First-principles data

Calculations on Au4NiMg2 (I4/mmm) with PBEsol yield a calculated band-gap energy of 0.00 eV.